{"formula": "tetragonal ordered Sn₀.₈Ge₀.₂Te", "sg": "I4", "case": "+3.38% [100]/[001] shear strain", "xc": "r2SCAN", "remark": "doubtful: the cells may differ in a second way, such as a distortion that only some of them made, so their differences needn't come from the stated change; without LO-TO splitting", "highest Γ-point phonon frequency [cm-1]": 139}